Calculated properties

DFT (PBE) gives LiAuO [Fddd] an a of 7.573 Å, a b of 8.597 Å, a unit-cell edge length c of 9.811 Å, a calculated density of 9.147 g/cc, an average nearest-neighbor distance of 2.010 Å and a d<sub>min</sub>(Au–first shell) of 2.098 Å.

DFT (PBE) predicts that ordered Sn<sub>0.25</sub>Si<sub>0.25</sub>Ge<sub>0.5</sub> [R3m] (biaxially strained by +2.4% in the (0001) plane, cell otherwise fixed) has a DOS within ~0.2 eV of E<sub>F</sub> of 0.067 states/eV per atom, a strain energy of 11.72 meV/atom and a mean in-plane normal stress in the tension-positive convention of 2.991 GPa.

DFT (PBEsol) gives TiVO<sub>4</sub> [P2<sub>1</sub>/m] (-1% axial strain in the [010] direction) a longest O–neighbour distance in the first coordination sphere of 1.987 Å and a mean ε<sub>trans</sub> of 0.177 %.

hybrid DFT (HSE06) gives Mg2GaVP4 [I-4] (+1% biaxial strain in the (100) plane) a calculated min. direct gap of 1.235 eV.

HSE06+D3(BJ)-ATM predicts that PtAs<sub>2</sub> [Pa-3] has a calculated min. direct gap of 1.550 eV.

PBE+U gives ordered Cd<sub>0.5</sub>Zn<sub>0.5</sub>O [R-3m] (pressure: 12 GPa) a calculated VBM–CBM gap of 0.51 eV.

SevenNet-0 (machine-learned potential) gives SnHfO<sub>4</sub> [Pnc2] an average volume per atom of 12.4 Å³ per atom.

LAK gives Hf<sub>5</sub>Te<sub>4</sub> [I4/m] a DOS within ~0.2 eV of E<sub>F</sub> of 0.512 states/eV per atom.